Cd impurity in Ag at 550 °C and +0.4 GPa | PBEsol barriers and modes in the five-frequency model (remark: positive pressure is hydrostatic tension) | log base 10 of the solute diffusivity in square centimeters per second -12.07
Sb impurity in Cu at 380 °C and −1.5 GPa | PBEsol barriers and modes in the five-frequency model (remark: positive pressure is hydrostatic tension) | log base 10 of the solute diffusivity in square centimeters per second -15.86
Sb-doped Ag (dilute limit, 240 °C) | PBEsol barriers and modes in the five-frequency model | log base 10 of the solute diffusivity in square centimeters per second -17.33
Nb in Cu at 560 °C and −1.5 GPa | PBEsol barriers and modes in the five-frequency model (remark: positive pressure is hydrostatic tension) | log base 10 of the solute diffusivity in square centimeters per second -13.96
Mg impurity in Al at 230 °C and +0.4 GPa | PBEsol barriers and modes in the five-frequency model (remark: positive pressure is hydrostatic tension) | log base 10 of the solute diffusivity in square centimeters per second -14.44